ordered Ba0.5Ca0.5WO4 (space group I-4, No. 82), -1.5% isotropic strain within the (001) plane by PET-OMAD-S (machine-learned potential) → energy relative to the unstrained structure 2.750 meV/atom, average of the two in-plane principal stresses (tension taken as positive) -2.050 GPa
Sn3Ge3N8 (space group R3), -2.4% biaxial strain in the (0001) plane by PET-OMat-S (machine-learned potential) → energy relative to the unstrained structure 11.55 meV/atom, average of the two in-plane principal stresses (tension taken as positive) -5.763 GPa
VNb2Ti3N6 (space group Amm2, No. 38), +1.5% isotropic strain within the (001) plane by DFT-PBE → calculated VBM–CBM gap 0.00 eV
zincblende zinc monoxide, applied [001]–[110] shear of +1.8% by DFT (LDA) → lowest ω_opt(Γ) (< 0 if imaginary) 401.0 1/cm
Mg3SSeTe (space group P3m1, No. 156) by HSE06@PBE → calculated VBM–CBM gap 2.17 eV
HfTa2Nb2C5 (space group Cm), +1.6% biaxial strain in the (001) plane, other dimensions held by DFT-PBEsol (remark: doubtful) → energy relative to the unstrained structure 13.67 meV/atom
Bi2Te2S (space group R-3m), +3.6% biaxial strain in the (0001) plane by r2SCAN+rVV10 → energy relative to the unstrained structure 19.11 meV/atom, average of the two in-plane principal stresses (tension taken as positive) 2.580 GPa
CsCl-type ZnAu by PW91 → density of states within about 0.2 eV of the Fermi energy 0.238 states/eV per atom, mean Fermi speed 14.90 10⁵ m/s, unscreened plasma energy averaged over polarisation directions 9.305 eV, directionally averaged resistivity–mean free path product 8.429 10⁻¹⁶ Ω m²
ordered Ga0.5Al0.5As0.5Sb0.5 (space group P3m1, No. 156), -1.5% isotropic strain within the (0001) plane by rSCAN → average volume per atom 25.4 Å^3/atom
Cd3AlGaSnO8 (space group Cm), +2% biaxial strain in the (010) plane, other dimensions held by HSE06@PBE → calculated VBM–CBM gap 1.86 eV
CrTaO4 (space group Cmmm) by MACE-MPA-0 (machine-learned potential) → average volume per atom 11.3 Å^3/atom
ordered CaHf0.5Zr0.5O3 (space group P4/mmm, No. 123) by DFT (LDA) → average volume per atom 13.3 Å^3/atom